Calculated properties

According to DFT (PBEsol), FeCoB2 (P21/m, no. 11) (-3% biaxial strain in the (100) plane, other dimensions held) has an average nearest-neighbor distance ⟨dNN⟩ of 1.916 angstrom, a smallest first-neighbour distance of cobalt of 2.038 angstrom and a first-shell Co bond distance (max.) of 2.100 angstrom.